DFT results

Task: estimate the r²SCAN result for Ba₄B₁₁O₂₀F in Cmc2₁, no. 36.
Answer: theoretical density 3.83 g/cm^3, formation energy with respect to competing phases -4 meV per atom and cohesive energy E_c 6.62 eV atom⁻¹